DFT results

At the ωB97M-V/SMD//B3LYP-D4 level, the cleavage of the Si–Si bond in the Si cluster model SiH₂(OH)-SiH₂OH by HF in water (3 extra explicit H2O, [etchant] = 1 M, associative pathway) (remark: this method missed its lab check) shows a Gibbs energy of the reactant complex relative to the separated reactants (25 °C) of 19.5 kJ/mol, a Gibbs energy of the first transition state relative to the separated reactants (Si-F forms, 25 °C) of 53.2 kJ/mol, a Gibbs energy of the first intermediate relative to the separated reactants (adduct, 25 °C) of 48.3 kJ/mol, a Gibbs energy of the second transition state relative to the separated reactants (Si-Si breaks, 25 °C) of 63.4 kJ/mol, a Gibbs energy of the second intermediate relative to the separated reactants (with the bond broken and a new group on the center, 25 °C) of 49.4 kJ/mol and a Gibbs energy of the third transition state relative to the separated reactants (4 H transfers, 25 °C) of 63.5 kJ/mol.
According to HSE06, Mn at the Ga position in β-gallia (C2/m) (charge 0, spin 2, on the Ga site with 6 O at a mean 2.00 Å, about C1 symmetry, nucleus: Ga with 4 O at 1.83 to 1.87 Å, 3.28 Å from the atom with the most spin, mean of 2 alike) has a quadrupole coupling eQVzz/h of ⁶⁹Ga of 14.8 MHz, a field-gradient asymmetry η of 0.78, a net spin on the atom (in its Voronoi cell) of 0.003 electrons, a net s spin on the atom (in its PAW sphere) of 0.001 electrons and a net p spin on the atom (in its PAW sphere) of 0.002 electrons.